First-principles data

crystal; space group; system; method; electron affinity χ [eV]
ordered Na0.5Li0.5Cl(11-20) slab; R-3m; 7.5 Å thin film; PBE+D3(BJ); 1.85
monoclinic aluminum niobate(1 0 0) slab; -; 5.8 Å thin film; DFT-r2SCAN; 3.78